First-principles data

adsorbate-free Al(111) surface, ordered monolayer of the phosphonic acid C6H6F9O3P (R-PO(OH)2 → RPO3H* + ½ H2, R = 1H,1H,2H,2H-perfluorohexyl), coverage 2.9 molecules nm⁻², 1 per surface cell / optB88-vdW on rev-vdW-DF2 geometries (remark: this kind of calculation missed its lab check; such changes were mostly too negative; noisy by about 0.05 eV; a thicker slab binds a little more weakly) / change in work function after coating (Δφ) -0.36 eV
bare Rh(111), ordered monolayer of the phosphonic acid C2H7O3P (R-PO(OH)2 → RPO3H* + ½ H2, R = ethyl), 3.22 molecules per nm², 1 per cell / r2SCAN+rVV10 on rev-vdW-DF2 geometries (remark: this kind of calculation missed its lab check; such changes were mostly too negative) / change in work function after coating (Δφ) -1.41 eV
pristine α-Al2O3(1-102), ordered monolayer of the alcohol C8H18O (R-OH → RO* + H*, R = octyl, H* on a surface anion), coverage 2.74 molecules nm⁻², 2 per surface cell / rev-vdW-DF2 (remark: this kind of calculation missed its lab check; such changes were mostly too negative) / WF shift vs. uncoated substrate (flat-band vacuum-level step) -0.54 eV
adsorbate-free Ir(111) surface, ordered monolayer of the sulfonic acid C4H10O3S (R-SO3H → RSO3* + ½ H2, R = butyl), coverage 3.93 molecules nm⁻², 1 per surface cell / r2SCAN+rVV10 on rev-vdW-DF2 geometries (remark: this kind of calculation missed its lab check; such changes were mostly too negative) / change in work function after coating (Δφ) -0.46 eV
bare Ni(111), ordered monolayer of the sulfonic acid C8H18O3S (R-SO3H → RSO3* + ½ H2, R = octyl), 3.21 molecules per nm², 1 per cell / optB88-vdW on rev-vdW-DF2 geometries (remark: this kind of calculation missed its lab check; such changes were mostly too negative; noisy by about 0.05 eV) / change in work function after coating (Δφ) 0.19 eV
bare tetragonal SrTiO3(001), SrO-ended, ordered monolayer of the phosphonic acid C6H7O3P (R-PO(OH)2 → RPO3H* + H*, R = phenyl, H* on a surface anion), coverage 3.3 molecules nm⁻², 1 per surface cell / optB88-vdW on rev-vdW-DF2 geometries (remark: this kind of calculation missed its lab check; such changes were mostly too negative; protons moved, so the layer isn't quite the equation's product) / WF shift vs. uncoated substrate (flat-band vacuum-level step) 2.44 eV
bare rutile TiO2(110), ordered monolayer of the carboxylic acid C7H5F9O2 (R-COOH → RCOO* + H*, R = 1H,1H,2H,2H-perfluorohexyl, H* on a surface anion), coverage 2.61 molecules nm⁻², 1 per surface cell / BEEF-vdW on rev-vdW-DF2 geometries (remark: this kind of calculation missed its lab check; sensitive to the slab's thickness; such changes were mostly too negative) / WF shift vs. uncoated substrate (flat-band vacuum-level step) -0.16 eV